crystal & space group & method & result \\
\hline
delta′-SrSiO3 & P21/c & r²SCAN & CB effective mass m$_{e}$* at 20° from the a* direction 0.43 m_e; b-axis electron effective mass 0.45 m_e; electron effective mass m$_{e}$* at 20° from c 0.46 m_e \\
ordered Mg$_{0.75}$Hg$_{0.25}$Br$_{2}$ & R$\bar{3}$m & r2SCAN+rVV10 & in-plane electron effective mass m*$_{ab}$ 0.33 m_e; electron m* (∥ c) 0.53 m_e \\
MgNiMnO(PO$_{4}$)$_{2}$ & Pnma & r2SCAN+U & b-axis electron effective mass 0.34 m_e; effective electron mass in the a direction 3.6 m_e; electron m* (∥ c) 7.8 m_e \\
MgCdO2 & Pmmn & r²SCAN & electron m* (∥ c) 0.24 m_e; b-axis electron effective mass 0.27 m_e; effective electron mass in the a direction 0.30 m_e \\
ordered Rb$_{1.5}$Li$_{0.5}$CdH$_{4}$ & P$\bar{3}$m1 & r²SCAN & in-plane electron effective mass m*$_{ab}$ 0.59 m_e; electron m* (∥ c) 0.48 m_e \\
ordered ZnTe$_{0.5}$S$_{0.5}$ & Cm & r²SCAN & CB effective mass m$_{e}$* at 29° from the a* direction 0.16 m_e; b-axis electron effective mass 0.17 m_e; electron effective mass m$_{e}$* at 29° from c 0.17 m_e \\
C$_{16}$H$_{18}$ClNO$_{2}$S & P$\bar{1}$ & r2SCAN+rVV10 & electron effective mass at 17° from the b axis 6.0 m_e; electron effective mass at 19° from [011] 12 m_e \\
Hg$_{2}$TcBr$_{8}$ & C2/m & r2SCAN+rVV10 & electron effective mass at 12° from the a axis 14 m_e; b-axis electron effective mass 16 m_e; electron mass 12° off the ab-plane normal 21 m_e \\
BaYZn$_{3}$CoO$_{7}$ & Cmc2$_{1}$ & r2SCAN+U & electron m* (∥ c) 5.8 m_e; effective electron mass in the a direction 9.4 m_e \\
ErPaV$_{2}$O$_{8}$ & I$\bar{4}$ & r²SCAN & in-plane electron effective mass m*$_{ab}$ 9.5 m_e; electron m* (∥ c) 10 m_e \\
SrCaPdO$_{3}$ & C2/m & r²SCAN & b-axis electron effective mass 0.18 m_e; CB effective mass m$_{e}$* at 3° from the a* direction 3.4 m_e; electron effective mass m$_{e}$* at 3° from c 8.1 m_e \\
Na$_{2}$S$_{2}$O$_{6}$ & P$\bar{3}$1m & r²SCAN & in-plane electron effective mass m*$_{ab}$ 0.96 m_e; electron m* (∥ c) 0.54 m_e \\